Calculated properties

- SrRuP (P4/nmm): r2SCAN+rVV10 σ_abs/V for a small spherical nanoparticle in water at λ = 400–700 nm 22 μm²/μm³, σ_abs/V for a small spherical nanoparticle in water at λ = 700–1350 nm 8.1 μm²/μm³
- ZrVBr6 (P-31m): r2SCAN+U+rVV10 hole effective mass in the ab plane 19 mₑ
- MnIr3 (I4/mmm): r²SCAN N(EF) 0.88 per eV per atom
- CaPdPtIn5 (Imm2): r²SCAN L* (CIELAB colour) 84, a* (CIELAB colour) 0.00, CIELAB b* (+ yellow, − blue) 4, CIE 1976 a,b chroma 4
- HoIn3 (Pm-3m): r²SCAN interband ε2 at 3 eV 10, interband ε2 at 5 eV 7.1
- La3Sb2S (Fddd): r2SCAN+rVV10 atomic volume 31.5 Å³/atom
- Sr3NiGa3 (C2/m): r²SCAN free-carrier plasma frequency 2.76 eV, √⟨v_F²⟩ 3.59 ×10⁵ m/s, figure of merit ρ0λ 24.9 ×10⁻¹⁶ Ω m², min. plasma freq. 1.40 eV, Drude plasma energy (maximum over directions) 4.30 eV, resistivity–mean free path product along the best axis 10.9 ×10⁻¹⁶ Ω m²
- C16H4N4Cl4 (P-1): r2SCAN+rVV10 24 component of the elastic stiffness tensor in Voigt notation 19.8 GPa, 25 component of the elastic stiffness tensor in Voigt notation 8.5 GPa, 26 component of the elastic stiffness tensor in Voigt notation 9.2 GPa, 34 component of the elastic stiffness tensor in Voigt notation 7.9 GPa, 35 component of the elastic stiffness tensor in Voigt notation 0.4 GPa, 36 component of the elastic stiffness tensor in Voigt notation 2.5 GPa
- Ag2HgCdF8 (F222): HSE06 computed lowest direct bandgap 3.07 eV, computed SOC-corrected band gap 2.75 eV
- Ca2NiPtO6 (P21/c): r2SCAN+U volume scaling exponent of the magnetic moment 1.12, bulk modulus B 143 GPa
- Cu2HgI4 (P-42m): r2SCAN+rVV10 shifted to the HSE06 gap computed energy difference ΔE (absorption onset minus band gap) 0.07 eV, photon energy hν at the 10 per micron onset of direct absorption 2.41 eV, direct absorption coefficient at 589 nm 5.3 per μm, η_max of an ideal 0.5 μm thick solar cell (direct transitions only) 30.0 %
- CsNa2TlI4 (P2/m): r2SCAN+rVV10 distance between the nearest sodium and iodine atoms 3.19 Å, distance between the nearest thallium and iodine atoms 3.56 Å, distance between the nearest cesium and iodine atoms 3.67 Å